{"compound": "vacuum-separated HfO2 (-111) slab containing 6 cation layers and constructed from the monoclinic structure (space group P21/c)", "system": "bare slab, 2 La_Hf + 1 V_O per 44 Å² cell, La in the topmost cation layer", "method": "one-shot HSE06 on r2SCAN+rVV10 orbitals and geometries", "remark": "the same calculation in r2SCAN+rVV10 missed its lab check", "ΔE_seg referenced to the film's central layers (negative if exothermic) [eV per La]": -1.645}
{"compound": "freestanding Hf0.5Zr0.5O2 membrane with (001) faces and 6 cation layers, derived from the polar oIII polymorph (Pca2_1)", "system": "polar axis c, Hf and Zr in alternate planes, 1×2 cell, with 2 × (OH⁻ added on the positive face and H⁺ added on the negative face), doped with 2 La for Hf and 1 O vacancy per 53 Å² cell, dopants in the outermost cation layer at the polarization's negative face", "method": "one-shot HSE06 on r2SCAN+rVV10 orbitals and geometries", "remark": "the same calculation in r2SCAN+rVV10 missed its lab check; the doped film is only metastable with the dopants in the middle", "ΔE_seg referenced to the film's central layers (negative if exothermic) [eV per La]": -1.042}
{"compound": "freestanding ZrO2 membrane with (100) faces and 6 cation layers, derived from the polar oIII polymorph (Pca2_1)", "system": "polar axis c, 1×2 cell, bare, doped with 1 La for Zr and 1 interstitial H per 51 Å² cell, dopants in the second cation layer", "method": "r2SCAN on r2SCAN+rVV10 geometries", "remark": "the same calculation in r2SCAN+rVV10 missed its lab check; includes a move of the H to the surface", "ΔE_seg referenced to the film's central layers (negative if exothermic) [eV per La]": -1.001}